{"compound": "W24Mo7Sb", "space_group": "Fm-3m", "system": "single antimony impurity atom", "method": "DFT (r2SCAN)", "remark": "with the Sb on W", "dopant heat of solution ΔH_sol [eV]": 1.52, "dopant solution energy at the solubility limit [eV]": 1.52, "volume change per dopant atom [Å3]": 3.3, "vacancy–solute binding energy Eb [eV]": 0.90}
{"compound": "W5B18P", "space_group": "P3m1", "system": "dilute P solute", "method": "DFT (r2SCAN)", "remark": "with the P on B", "dopant heat of solution ΔH_sol [eV]": 2.50, "dopant solution energy at the solubility limit [eV]": 3.90, "volume change per dopant atom [Å3]": 7.5, "vacancy–solute binding energy Eb [eV]": 2.41}
{"compound": "CoCu47Sn16", "space_group": "Cm", "system": "single cobalt impurity atom", "method": "DFT (r2SCAN)", "dopant heat of solution ΔH_sol [eV]": 0.49, "dopant solution energy at the solubility limit [eV]": 0.49, "volume change per dopant atom [Å3]": -0.9, "vacancy–solute binding energy Eb [eV]": -0.02}
{"compound": "Ta24NbW7", "space_group": "Fmmm", "system": "single niobium impurity atom", "method": "DFT (r2SCAN)", "remark": "with the Nb on Ta", "dopant heat of solution ΔH_sol [eV]": 0.01, "dopant solution energy at the solubility limit [eV]": 0.01, "volume change per dopant atom [Å3]": -0.2, "vacancy–solute binding energy Eb [eV]": 0.03}
{"compound": "Y20Si11Sb", "space_group": "Amm2", "system": "single antimony impurity atom", "method": "DFT (r2SCAN)", "dopant heat of solution ΔH_sol [eV]": -2.92, "dopant solution energy at the solubility limit [eV]": 0.09, "volume change per dopant atom [Å3]": 8.1, "vacancy–solute binding energy Eb [eV]": 0.00}
{"compound": "RuPd15B8", "space_group": "Cm", "system": "dilute Ru solute", "method": "DFT (r2SCAN)", "dopant heat of solution ΔH_sol [eV]": 0.14, "dopant solution energy at the solubility limit [eV]": 0.66, "volume change per dopant atom [Å3]": -0.9, "vacancy–solute binding energy Eb [eV]": -0.36}
{"compound": "Ru15CuB24", "space_group": "P3m1", "system": "dilute Cu solute", "method": "DFT (r2SCAN)", "dopant heat of solution ΔH_sol [eV]": 2.08, "dopant solution energy at the solubility limit [eV]": 2.08, "volume change per dopant atom [Å3]": -0.7, "vacancy–solute binding energy Eb [eV]": 0.30}
{"compound": "CaHf15Si16", "space_group": "Cm", "system": "single calcium impurity atom", "method": "DFT-PBEsol", "dopant heat of solution ΔH_sol [eV]": 0.08, "dopant solution energy at the solubility limit [eV]": 1.07, "volume change per dopant atom [Å3]": 7.1, "vacancy–solute binding energy Eb [eV]": 0.11}
{"compound": "Ti15IrSi16", "space_group": "Cm", "system": "single iridium impurity atom", "method": "DFT (r2SCAN)", "remark": "with the Ir on Si", "dopant heat of solution ΔH_sol [eV]": 0.11, "dopant solution energy at the solubility limit [eV]": 1.74, "volume change per dopant atom [Å3]": 6.5, "vacancy–solute binding energy Eb [eV]": 0.50}
{"compound": "La27RuIr17", "space_group": "P1", "system": "single ruthenium impurity atom", "method": "DFT (r2SCAN)", "dopant heat of solution ΔH_sol [eV]": 0.08, "dopant solution energy at the solubility limit [eV]": 0.08, "volume change per dopant atom [Å3]": -4.1, "vacancy–solute binding energy Eb [eV]": -0.10}
{"compound": "Nb48Si15Sb", "space_group": "P1", "system": "single antimony impurity atom", "method": "DFT (r2SCAN)", "dopant heat of solution ΔH_sol [eV]": -0.44, "dopant solution energy at the solubility limit [eV]": 1.02, "volume change per dopant atom [Å3]": 9.6, "vacancy–solute binding energy Eb [eV]": 0.13}
{"compound": "Sc15MoC8", "space_group": "P3m1", "system": "single molybdenum impurity atom", "method": "DFT (r2SCAN)", "dopant heat of solution ΔH_sol [eV]": 0.70, "dopant solution energy at the solubility limit [eV]": 0.70, "volume change per dopant atom [Å3]": -9.8, "vacancy–solute binding energy Eb [eV]": -0.57}